We ran r2SCAN+rVV10 on an NbOI2-type monolayer of NbOBr2 (relaxed from a polar start) and found that its lattice constant along the metal-oxygen chain axis is 3.869 Å, its lattice constant along the halogen-bridged axis is 6.999 Å and its metal dimerization (long minus short metal-metal distance across the halogen bridges) is 0.998 Å. When an NbOI2-type monolayer of NbOI2 (at +2% strain along the metal-oxygen chain axis with the other axis held, relaxed from a polar start) is calculated with DFT (r2SCAN) (remark: not checked against measurements), the lattice constant along the metal-oxygen chain axis is 3.994 Å, the lattice constant along the halogen-bridged axis is 7.550 Å, the thickness t between the top and bottom planes of atoms is 4.58 Å, the metal dimerization (long minus short metal-metal distance across the halogen bridges) is 1.272 Å, the in-plane P_2D is 185 pC/m and the effective charge from the dipole moment per metal atom divided by its polar displacement is 8.6 e. When a monolayer of NbOCl$_{2}$ isostructural with NbOI$_{2}$ (after relaxation of an initially polar structure) is calculated with DFT (PBEsol) (remark: not checked against measurements), the lattice constant along the metal-oxygen chain axis is 3.868 Å, the lattice constant along the halogen-bridged axis is 6.650 Å, the thickness t between the top and bottom planes of atoms is 3.86 Å, the metal dimerization (long minus short metal-metal distance across the halogen bridges) is 0.796 Å, the in-plane P_2D is 146 pC/m and the effective charge from the dipole moment per metal atom divided by its polar displacement is 10.1 e.